We ran SevenNet-0 (machine-learned potential) on tetragonal Li2ScInO4 in I-4m2, tetragonal (remark: without LO-TO splitting) and found that its highest Γ-point phonon frequency is 532 cm-1.
We ran PBEsol on tetragonal ZrLiSiAs(100) in P4/nmm, tetragonal (3.6 Å thick film) (remark: doubtful) and found that its DOS within ~0.2 eV of EF is 0.392 states/eV per atom.
We ran PBEsol on rhombohedral MgTiNi2Bi2 in R3m, rhombohedral and found that its cell parameter a is 4.293 Å, its unit cell dimension c is 21.14 Å, its crystal density is 8.970 g/cm^3, its average nearest-neighbor distance is 2.572 Å and its closest atom–atom distance is 2.489 Å.
We ran LDA on a (001) slab of NaHg (thickness ≈ 8 Å) and found that its E_vac − EF is 3.24 eV.
When Hg substituting for Ga (site 2 of 2) in GaAl2N3 in Cm (1 in 6) is calculated with PBEsol (remark: doubtful: a missing or small moment may come from starting with too little spin, or none), the total magnetic moment per cell is 0.000 μ_B and the maximum atom-resolved spin moment is 0.000 μ_B.
When the neutral V_Ga defect (site 1 of 4) in rhombohedral Ga4AlAs2Sb3 in R3m, rhombohedral (calculated in a cell of 30 atoms) is calculated with r²SCAN, the DOS within ~0.4 eV of EF is 0.262 states/eV per atom.
We ran PET-OMAD-S (machine-learned potential) on hexagonal ZrSiC2 in P63mc, hexagonal and found that its formation energy from the elements is 0.05 eV per atom.
We ran PBE on the neutral Fe_Bi defect in α-bismuth ferrite (calculated in a cell of 30 atoms) and found that its total magnetic moment per cell is 5 μ_B and its maximum atom-resolved spin moment is 3.641 μ_B.
When monoclinic Si5C3Ge2 in Cm, monoclinic is calculated with PBE, the cell parameter a is 5.693 Å, the unit cell dimension b is 3.287 Å and the unit cell dimension c is 14.96 Å.
We ran LDA on the (010) surface of CdHg2Zn2Te5 in Cm (4.4 Å film) and found that its theoretical smallest direct gap is 1.714 eV.
We ran PBEsol on trigonal In2GaTe2Se in P3m1, trigonal and found that its wavenumber of the lowest-lying optical phonon at the Brillouin zone centre (negative if imaginary) is 61.19 cm-1.
When trigonal ordered GaSe0.5S0.5 in P-3m1, trigonal is calculated with PBE+D3, the average volume per atom is 23.7 Å³ per atom.
We ran r²SCAN on a nanosheet of Pd3SeS5 (remark: doubtful) and found that its EA is 5.20 eV.
We ran LDA on the Cl_Se defect in antifluorite lithium selenide (substituted fraction x = 1/16) and found that its substitution energy E_sub is 0.89 eV.
When trigonal ScCuS2(11-20) in P3m1, trigonal (7.5 Å thick film) is calculated with PBE, the IP is 5.07 eV.
When B substituting for Si (next to 1 C) in CSi3 in P3m1 (1 in 27) is calculated with r²SCAN, the substitution energy E_sub is -1.19 eV.
We ran PBE on hexagonal HfZr2Ta3N6 in P-62m, hexagonal and found that its B0 is 289 GPa.
We ran PBE on the neutral N_i defect in monoclinic In2AlGaN4 in Pm, monoclinic (calculated in a cell of 32 atoms) and found that its theoretical width of the largest electronic gap close to EF is 0.523 eV and its theoretical HOMO-LUMO gap is 0.000 eV.
We ran PBE on hexagonal LaTiAl4(11-20) in P6/mmm, hexagonal (6.7 Å thick film) and found that its E_vac − EF is 3.92 eV.
We ran r²SCAN+SOC on orthorhombic platinum silicide in Pnma, orthorhombic and found that its DOS within ~0.4 eV of EF is 0.234 states/eV per atom.
When Mg2Zn2SiGeS8 in C2/m is calculated with MACE-MPA-0 (machine-learned potential), the formation energy from the elements is -0.65 eV per atom.
We ran PET-OMat-S+D3(BJ) (machine-learned potential) on the Co_Al defect in orthorhombic cesium aluminum hydride (substituted fraction x = 1/4) and found that its substitution energy E_sub is 0.46 eV.
We ran PW91 on antiperovskite Ca3SnO and found that its theoretical HOMO-LUMO gap is 0.000 eV.
We ran PBEsol on the Al_C defect (site 1 of 3) in monoclinic C3GeSi6 in Cm, monoclinic (substituted fraction x = 1/9) and found that its substitution energy E_sub is 1.25 eV.